DFT results

PET-OMAD-S (machine-learned potential) gives Mo<sub>3</sub>CP<sub>2</sub> in R32 a shear sound speed (polycrystalline) of 4.148 km s⁻¹ and an elastic Debye temperature θ<sub>D</sub> of 587.6 K. DFT (r2SCAN) gives Y<sub>3</sub>Sc<sub>2</sub>GaN<sub>6</sub> in Cmmm a shear sound speed (polycrystalline) of 4.848 km s⁻¹ and an elastic Debye temperature θ<sub>D</sub> of 678.8 K. DFT (PBEsol) predicts that Sc<sub>2</sub>Fe<sub>3</sub>Ir in R-3m has a shear sound speed (polycrystalline) of 2.823 km s⁻¹ and an elastic Debye temperature θ<sub>D</sub> of 387.9 K. DFT (PBEsol) gives ordered Zr<sub>0.75</sub>Ti<sub>0.25</sub>AgIn in P-43m a shear sound speed (polycrystalline) of 2.242 km s⁻¹ and an elastic Debye temperature θ<sub>D</sub> of 268.7 K. DFT (PBEsol) gives Sr<sub>2</sub>Bi<sub>2</sub>O<sub>2</sub>S<sub>3</sub> in C2/m a shear sound speed (polycrystalline) of 2.047 km s⁻¹ and an elastic Debye temperature θ<sub>D</sub> of 241.9 K. PET-OMAD-S (machine-learned potential) predicts that In<sub>2</sub>BiSb in P-4m2 has a shear sound speed (polycrystalline) of 1.656 km s⁻¹ and an elastic Debye temperature θ<sub>D</sub> of 166.3 K. DFT (PBEsol) predicts that ordered Na<sub>0.5</sub>Li<sub>0.5</sub>NbO<sub>2</sub> in P-3m1 (periodic 1/1 multilayer) has a shear sound speed (polycrystalline) of 4.329 km s⁻¹ and an elastic Debye temperature θ<sub>D</sub> of 660.2 K. DFT (PBEsol) gives SrPbHf2S4O2 in Imm2 a shear sound speed (polycrystalline) of 2.290 km s⁻¹ and an elastic Debye temperature θ<sub>D</sub> of 280.0 K. SevenNet-l3i5 (machine-learned potential) predicts that Hf<sub>2</sub>ZrTaTi<sub>8</sub> in C2/m has a shear sound speed (polycrystalline) of 1.610 km s⁻¹ and an elastic Debye temperature θ<sub>D</sub> of 204.8 K. SevenNet-0 (machine-learned potential) predicts that ordered Mg<sub>0.5</sub>Zn<sub>0.5</sub>S<sub>0.25</sub>Te<sub>0.75</sub> in Pmm2 has a shear sound speed (polycrystalline) of 1.855 km s⁻¹ and an elastic Debye temperature θ<sub>D</sub> of 201.9 K. PET-OMat-S (machine-learned potential) gives ordered LaCu<sub>2</sub>Zn<sub>1.5</sub>Hg<sub>0.5</sub> in C222 a shear sound speed (polycrystalline) of 1.414 km s⁻¹ and an elastic Debye temperature θ<sub>D</sub> of 177.7 K. DFT (PBEsol) gives ordered ZnS<sub>0.25</sub>Se<sub>0.5</sub>Te<sub>0.25</sub> in Amm2 a shear sound speed (polycrystalline) of 2.318 km s⁻¹ and an elastic Debye temperature θ<sub>D</sub> of 271.6 K.